At the GGA-PBEsol level, a kink in the [1-11]-directed step bounding the (110) terrace of AlRu (Pm-3m) (unreconstructed, from the vicinal (10 7 -2) surface with kinks 12.0 Å apart and terraces 8.9 Å wide, the sort of kink that has 0.5 fewer Al atoms than the crystal and its terraces would have) (remark: not checked against measurements; not converged with the slab's thickness or the k-mesh; negative in at least one functional, perhaps from numerical error or the kinks' interaction; may include a rearrangement that the flat terrace's cell can't make; depends on the convention for the step's length, here its perpendicular projection) shows a kink formation energy (chemical potentials midway between the pure elements' limits) of 876 meV.
At the LDA on rescaled PBEsol geometries level, a kink in the A-type step on the (111) surface of Al (Fm-3m) (unreconstructed, from the vicinal (659) surface with kinks 9.9 Å apart and terraces 9.4 Å wide) (remark: the same calculation in r2SCAN+rVV10 missed its lab check; not converged with the slab's thickness or the k-mesh) shows a kink formation energy of 92 meV, a mean distance between thermal kinks (estimated at 25 °C for independent kinks) of 5.3 nm, a mean distance between thermal kinks (estimated at 200 °C for independent kinks) of 1.6 nm and a mean distance between thermal kinks (estimated at 400 °C for independent kinks) of 0.97 nm.
According to GGA-PBEsol, a kink in the [-111]-directed step bounding the (211) terrace of W (Im-3m) (unreconstructed, from the vicinal (15 5 8) and (15 7 10) surfaces with kinks 8.2 Å apart and terraces 10.7 and 11.7 Å wide, mean of its two sorts of kink) (remark: the same calculation in r2SCAN+rVV10 missed its lab check; not converged with the slab's thickness or the k-mesh) has a kink formation energy of 418 meV, a mean distance between thermal kinks (estimated at 25 °C for independent kinks) of 1.6e+06 nm, a mean distance between thermal kinks (estimated at 200 °C for independent kinks) of 3900 nm and a mean distance between thermal kinks (estimated at 400 °C for independent kinks) of 190 nm.